Simulation summary

aqueous-phase deprotonation reaction [Pb(NH3)2(H2O)2]²⁺ → [Pb(NH3)2(OH)(H2O)]⁺ + H⁺ by r2SCAN-D4/SMD//B3LYP-D4 with no outer waters and a literature proton hydration energy (remark: the same calculation in ωB97M-V/SMD missed its lab check; the method's mean absolute error on like measurements is 4.0 log units) → pKa at 25 °C 7.7
cyclic surface species cyclo[C(CCH)CCHCHCH] on the mixed aluminum/nickel-terminated NiAl(110) face by optB88-vdW//rev-vdW-DF2 (remark: the same calculation in rev-vdW-DF2 missed its lab check) → formation energy (against CH4(g) and H2(g)) 9.05 eV
a-Al2O3 (7.2 OH/nm²), MoO2Cl2 adsorbed on a full inhibitor layer of (diethylamino)trimethylsilane (bound by SiMe3(NEt2) + H* → SiC3H9* + C4H11N; 2.7 per nm²), 1.11 nm² cell by rev-vdW-DF2//r2SCAN+rVV10 (remark: not checked against measurements; one patch of a glass that a learned potential made; the slab has a lower form) → molecular adsorption energy (negative if bound) -0.38 eV
amorphous ternary oxide containing indium and gallium in a mole ratio of 2 to 1, O atom (bonded to 2 In and 1 Ga; 3.31 Å from the defect) at interstitial H (charge -1; as a hydroxyl; nearest metals Ga at 2.4 Å, In at 2.4 Å, Ga at 2.4 Å, In at 2.7 Å and Ga at 2.7 Å) by LAK on r2SCAN geometries (remark: such values missed their lab check; a learned potential made the glass; the structure isn't a minimum in HSE06; metals trap two of the electrons, and in HSE06 such forms are almost never as stable as charge +1) → quadrupole coupling C_Q of ¹⁷O 3.23 MHz
ordered Hf0.5Zr0.5O2 [Pc, #7], (V_O–H_i) defect complex, polar orthorhombic phase, Hf and Zr in alternate (001) planes, charge -3, on the O site with 2 Zr at 2.04 to 2.16 Å and 1 Hf at 2.13 Å, atom: O with 2 Hf at 2.05 to 2.14 Å and 2 Zr at 2.05 to 2.85 Å, 4.0 Å from the defect by r2SCAN ΔSCF (remark: such values missed their lab check) → core-level O 1s binding-energy shift (relative to the same site in the perfect crystal) -0.79 eV, core-level O 1s binding-energy shift (relative to the mean over O's sites in the perfect crystal) -0.57 eV, initial-state part of the O 1s shift (relative to the same site in the perfect crystal) -0.78 eV, final-state (screening) part of the O 1s shift (relative to the same site in the perfect crystal) -0.01 eV
gas-phase reaction MoO2F2 + SiH4 → MoO2HF + SiH3F by transition-state theory on ωB97M-V//PBE0-D3(BJ) (remark: not checked against measurements) → log10 of the rate per molecule in s⁻¹ under 100 Pa of the co-reactant (200 °C) -4.7, log10 of the rate per molecule in s⁻¹ under 100 Pa of the co-reactant (300 °C) -3.4, log10 of the rate per molecule in s⁻¹ under 100 Pa of the co-reactant (400 °C) -2.5
Y single atom + V_S(top) in free-standing GaS monolayer by rev-vdW-DF2 on r2SCAN+rVV10 geometries (remark: not checked against measurements; a trap on the path costs more to leave; from below, a trap on the path costs more to leave; the highest hop lies on one face, not in the crossing; leaving the opening costs more) → barrier to pass through the sheet from where it lands (from above) 1.13 eV, barrier to pass through the sheet from where it lands (from below) 0.50 eV
bare W(110), hexamethyldisilazane adsorbed, 1.13 nm² cell by rev-vdW-DF2//r2SCAN+rVV10 (remark: this method missed its lab check on desorption) → molecular adsorption energy (negative if bound) -0.74 eV
amorphous SiO2 with 4.1 OH per nm², MoCl5 adsorbed on a full inhibitor layer of acetic acid (bound by AcOH + OH* → C2H3O2* + H2O; 3.4 per nm²), 1.45 nm² cell by rev-vdW-DF2//r2SCAN+rVV10 (remark: not checked against measurements; one patch of a glass that a learned potential made; the slab has a lower form) → molecular adsorption energy (negative if bound) -0.99 eV
the gas-phase ion-pair formation e⁻ + SrBr → Sr⁺ + Br⁻ + e⁻ by r2SCAN-D4//ωB97X-D3(BJ) (remark: not checked against measurements) → thermochemical threshold energy at 0 K 6.13 eV
interstitial H in non-crystalline Ga2O3, charge -1, with H bonded to Ga at 1.60 Å, and 2.55 Å from the nearest O by r2SCAN (remark: a learned potential made the glass; this method's wavenumbers just missed their lab check) → highest harmonic wavenumber of H 1734 cm-1, Bader charge of H -0.45 e
a-HfO2 (6.7 OH/nm²), reaction O-H* + SiMe3(NMe2) → O-SiMe3* + HNMe2 (SiMe3(NMe2) = (dimethylamino)trimethylsilane), 1.19 nm² cell, gas at 10 Pa by transition-state theory on HSE06-D3(BJ)//r2SCAN+rVV10 (remark: not checked against measurements; one patch of a glass that a learned potential made; other bonds change too) → Arrhenius activation energy of desorption of the gaseous product (250 °C) 0.62 eV, log10 of the rate constant of desorption of the gaseous product in s⁻¹ (250 °C) 10.7